Simulation summary

low-density amorphous InGaZnO4 (4.75 g/cm³), O atom (bonded to 1 In, 1 Ga and 2 Zn at 1.86 to 2.31 Å), defect-free, quenched sample 5
functional: r2SCAN meta-GGA
remark: such values missed their lab check; a learned potential made the glass
¹⁷O quadrupolar coupling constant C_Q: 3.45 MHz
η (EFG): 0.68